Computed values

Calculations on monoclinic Cd3BiI3 in #6 with PET-OMat-S (machine-learned potential) yield a bulk modulus B0 of 9 GPa.